When the band of the Hf-O stretch of OH bonded to Hf (the lower in wavenumber of 2 such; one mode per cell) at the reacting site after the step O-HfCl2(OH)* + H2O → O-HfCl(OH)2* + HCl (earlier: HfCl4 binds at O-H and loses Cl as HCl, then H2O replaces the grafted group's Cl with OH, releasing HCl) on (101)-oriented alpha-cristobalite SiO2 with 4.9 Q3 Si-OH surface sites per nm² (cell covering 1.6 square nanometres) is calculated with r2SCAN+rVV10 (remark: the product may have lower forms), the avg. bond length (stretching bonds) is 2.003 Å and the Cartesian force constant of the bonded pair projected onto the bond axis is 16.2 eV/Å².